Cu3AuB4Se8 (P-4) was studied in DFT (r2SCAN), where its cell volume per atom equals 17.5 Å3/atom.